| compound | symmetry | case | method | remark | surface energy per unit area [J/m2] |
|---|---|---|---|---|---|
| RuCo2Cu | I-4m2 | (100) surface, 7.0 Å film | DFT-PBEsol | - | 2.7 |
| Al8Si | I4/mmm | (101) surface, 3.6 Å film | DFT (r2SCAN) | - | 1.1 |
| monoclinic SnTe5(100) surface | P2/m | thickness t = 11.0 Å | DFT-PBEsol | - | 0.3 |
| rhombohedral RhPt3(11-20) surface | R-3m | thickness t = 12.4 Å | r²SCAN+SOC | doubtful: it includes the strain energy of another functional's geometry | 2.2 |